Computed values

Within r2SCAN+rVV10, Cs5IBr4 in Immm is found to have a hole mass (along b) of 0.55 m_e and a hole mass (along a) of 29 m_e.

Within r2SCAN+rVV10, ordered ZnTe0.5Se0.5 in Cm is found to have a hole mass (along b) of 0.17 m_e, a hole mass (at 24° from the normal to the ab plane) of 0.69 m_e and a hole mass (at 24° from a) of 4.2 m_e.

Within r2SCAN+U, V(PO4)Cl in C2/c is found to have a hole mass (at 12° from [10−1]) of 4.9 m_e, a hole mass (along b) of 5.3 m_e and a hole mass (at 14° from [101]) of 17 m_e.

Within r2SCAN+U, V(BF4)F in C2/c is found to have a hole mass (along c) of 27 m_e.

Within r2SCAN+rVV10, CrPSeS3 in C2/m is found to have a hole mass (along [101]) of 2.2 m_e, a hole mass (along b) of 2.6 m_e and a hole mass (at 28° from c) of 34 m_e.

Within r2SCAN+rVV10, C7H6CuIN4 in C2 is found to have a hole mass (along c) of 5.4 m_e and a hole mass (along b) of 9.9 m_e.

Within r2SCAN+rVV10, CeSCl in Pbca is found to have a hole mass (along a) of 4.3 m_e, a hole mass (along c) of 12 m_e and a hole mass (along b) of 20 m_e.

Within r2SCAN+rVV10, Mg2MnTe3 in Cc is found to have a hole mass (at 5° from a) of 1.3 m_e, a hole mass (along b) of 1.4 m_e and a hole mass (at 5° from the normal to the ab plane) of 4.7 m_e.

Within r2SCAN, TlSc(BO3)2 in R-3 is found to have a hole mass (in the ab plane) of 1.2 m_e and a hole mass (along c) of 2.5 m_e.

Within r2SCAN+U, LiVSi2O6 pyroxene is found to have a hole mass (along c) of 7.2 m_e.

CaSc2VO6 in P1 was studied in r2SCAN+U, where its hole mass (at 15° from [01−1]) equals 8.8 m_e, its hole mass (at 21° from [1−10]) equals 11 m_e and its hole mass (at 9° from [101]) equals 22 m_e.

Within r2SCAN, Cu2Mg(PO4)2 in P1 is found to have a hole mass (at 7° from the normal to the bc plane) of 2.0 m_e and a hole mass (at 6° from b) of 7.6 m_e.

BiIn3Se6 in P21/m was studied in r2SCAN+rVV10, where its hole mass (at 14° from a) equals 1.1 m_e, its hole mass (along b) equals 1.9 m_e and its hole mass (at 14° from the normal to the ab plane) equals 2.7 m_e.

Na2IrH5 in Pnma was studied in r2SCAN, where its hole mass (along b) equals 10 m_e, its hole mass (along c) equals 19 m_e and its hole mass (along a) equals 24 m_e.

Within r2SCAN+rVV10, NaAuI2 in R-3m is found to have a hole mass (in the ab plane) of 1.8 m_e and a hole mass (along c) of 1.1 m_e.

Ag3NbCl2F6 in C2/m was studied in r2SCAN, where its hole mass (along b) equals 1.2 m_e, its hole mass (at 32° from [101]) equals 1.6 m_e and its hole mass (at 20° from [10−1]) equals 3.6 m_e.